First-principles data

According to r2SCAN, an O atom (bonded to 1 In and 2 Ga; 2.94 Å from the defect) at an O vacancy holding two H (charge 0; as two H on metals; the missing O was bonded to 1 In and 2 Ga; nearest metals Ga at 2.0 Å, Ga at 2.0 Å, In at 2.4 Å, Zn at 2.9 Å and Zn at 3.0 Å) in amorphous InGaZnO₄ (remark: such values missed their lab check; a learned potential made the glass) has a quadrupole coupling C_Q of ¹⁷O of 5.74 MHz and a field-gradient asymmetry η of 0.30.
According to r2SCAN with semicore states, an O atom (bonded to 2 In and 2 Zn at 1.95 to 2.34 Å) in amorphous phase of In-Ga-Zn-O with 2:1:1 cation stoichiometry (pristine structure from quench run 4) (remark: such values missed their lab check; a learned potential made the glass) has a quadrupole coupling C_Q of ¹⁷O of 1.28 MHz.
At the LAK on r2SCAN geometries level, an O atom (bonded to 2 In and 2 Zn; 2.74 Å from the defect) at an O vacancy holding one H (charge -1; as H on metal; the missing O was bonded to 1 In and 3 Zn; nearest metals In at 1.4 Å, Zn at 1.8 Å, Zn at 2.1 Å, Zn at 2.7 Å and Zn at 3.3 Å) in non-crystalline In-Zn oxide of metal composition In:Zn = 1:3 (remark: such values missed their lab check; a learned potential made the glass; it may ionize in a larger cell; metals trap two of the electrons, and in HSE06 such forms are almost never as stable as charge +1; the sign means little, as η is near 1) shows a quadrupole coupling C_Q of ¹⁷O of -1.90 MHz.
At the HSE06 on r2SCAN geometries level, an O atom (bonded to 1 In and 2 Ga at 1.82 to 2.09 Å) in amorphous In-Ga oxide (In:Ga = 1:1) (defect-free, quenched sample 4) (remark: such values missed their lab check; a learned potential made the glass) shows a quadrupole coupling C_Q of ¹⁷O of 5.52 MHz.
According to r2SCAN, an O atom (bonded to 3 In; 2.73 Å from the defect) at interstitial H (charge +1; as a hydroxyl; nearest metals Ga at 2.3 Å, Ga at 2.3 Å, Zn at 2.7 Å, In at 2.8 Å and Zn at 3.0 Å) in amorphous phase of In-Ga-Zn-O with 2:1:2 cation stoichiometry (remark: such values missed their lab check; a learned potential made the glass) has a quadrupole coupling C_Q of ¹⁷O of 5.72 MHz and a field-gradient asymmetry η of 0.12.
At the LAK on r2SCAN geometries level, an O atom (bonded to 3 In; 2.52 Å from the defect) at interstitial H (charge -1; as H on metal; nearest metals In at 1.9 Å, In at 2.0 Å, In at 2.8 Å, In at 2.8 Å and In at 3.1 Å) in amorphous In₂O₃ (remark: such values missed their lab check; a learned potential made the glass; usually not the lowest form at this charge; includes a lasting rearrangement of the glass) shows a quadrupole coupling C_Q of ¹⁷O of 3.65 MHz.
At the LAK on r2SCAN geometries level, an O atom (bonded to 2 Ga and 1 Zn at 1.82 to 1.96 Å) in non-crystalline Ga-Zn oxide of metal composition Ga:Zn = 1:1 (pristine structure from quench run 2) (remark: such values missed their lab check; a learned potential made the glass) shows a quadrupole coupling C_Q of ¹⁷O of 4.62 MHz.
At the HSE06 on r2SCAN geometries level, an O atom (bonded to 4 Zn; 3.05 Å from the defect) at an O vacancy holding two H (charge 0; as two H on metals; the missing O was bonded to 4 In; nearest metals In at 2.3 Å, In at 2.6 Å, In at 2.6 Å, In at 2.8 Å and Zn at 3.0 Å) in non-crystalline In-Zn oxide of metal composition In:Zn = 1:2 (remark: such values missed their lab check; a learned potential made the glass) shows a quadrupole coupling C_Q of ¹⁷O of 2.73 MHz.